Simulation summary

Compound, Space group, System, Method, Remark, Calculated band gap [eV], experiment
hexagonal Pd3In (10-10) surface, "P63/mmc, No. 194", 9.8 Å thick layer, HSE12, -, 0.00, -
orthorhombic Cs2GeF2BrCl3, "Fmm2, No. 42", -, AM05, -, 2.93, -
orthorhombic Ru3NiCu3, "Fmm2, No. 42", -, r2SCAN meta-GGA, -, 0.00, -
tetragonal LaAg2Zn2 (100) surface, "I4/mmm, No. 139", 8.5 Å thick layer, HSE12s, -, 0.00, -
triclinic HMnCl3, "P-1, No. 2", -, SOGGA, not the ground state, 1.66, -
tetragonal CoPt, "I41/amd, No. 141", -, HSE06 hybrid DFT, -, 0.00, "CoPt (P4/mmm): band gap 0 eV (metallic, no gap)"
hexagonal Rh3Sn (10-10) surface, "P63/mmc, No. 194", 9.6 Å thick layer, OFR2, -, 0.00, -
monoclinic Ga2Al5N7, "C2/m, No. 12", -, HSE12s, -, 4.69, -
hexagonal VPd3 (0001) surface, "P63/mmc, No. 194", 8.8 Å thick layer, MVS, -, 0.00, -
orthorhombic SrMgPtGa2 (100) surface, "Imm2, No. 44", 4.4 Å thick layer, HSE03, -, 0.00, -
monoclinic ZnCdSn2S2Cl4, "C2/m, No. 12", -, DSH, -, 3.60, -
rhombohedral B2PSb (11-20) surface, "R3m, No. 160", 6.9 Å thick layer, HSE06 hybrid DFT, -, 1.04, -